PET-OMat-S (machine-learned potential) gives DyCuPb (space group P42/mmc) an energy relative to the F-43m ordering of 311.8 meV atom⁻¹. PET-OMat-S (machine-learned potential) gives MnTaMoIr (space group P4_2/mmc, no. 131) an energy relative to the F-43m ordering of -22.07 meV atom⁻¹. PET-OMat-S (machine-learned potential) gives CaLaAuGa (space group P4/nmm) an energy relative to the F-43m ordering of 44.92 meV atom⁻¹. LDA predicts that BaSrZrTaO6 (space group P4_2/mmc, no. 131) (remark: doubtful: it includes the strain energy of another functional's geometry) has an energy relative to the F-43m ordering of -2.104 meV atom⁻¹. OFR2 gives ZrNH (space group P4_222, no. 93) an energy relative to the F-43m ordering of 236.6 meV atom⁻¹. MACE-MPA-0 (machine-learned potential) predicts that MgLaYAl (space group P42/mmc) has an energy relative to the F-43m ordering of 15.74 meV atom⁻¹. HSE06 gives CsRbSnI6 (space group P4_2/mmc, no. 131) (remark: doubtful: it includes the strain energy of another functional's geometry) an energy relative to the F-43m ordering of -0.561 meV atom⁻¹. optB86b-vdW predicts that LiZrNiIn (space group P4_222, no. 93) (remark: doubtful: it includes the strain energy of another functional's geometry) has an energy relative to the F-43m ordering of 231.3 meV atom⁻¹. RPA@PBEsol gives TaRuCoGa (space group P4/nmm, no. 129) (remark: doubtful: it includes the strain energy of another functional's geometry) an energy relative to the F-43m ordering of -44.52 meV atom⁻¹. optPBE-vdW gives TiNbCo4 (space group P4_122, no. 91) (remark: doubtful: it includes the strain energy of another functional's geometry) an energy relative to the F-43m ordering of 3.471 meV atom⁻¹. HSE06 gives LiZrCoPb (space group P4_2/mmc, no. 131) (remark: doubtful: it includes the strain energy of another functional's geometry) an energy relative to the F-43m ordering of 34.94 meV atom⁻¹. RPA@r2SCAN predicts that LiNbIrAl (space group P4/nmm, no. 129) has an energy relative to the F-43m ordering of 435.2 meV atom⁻¹.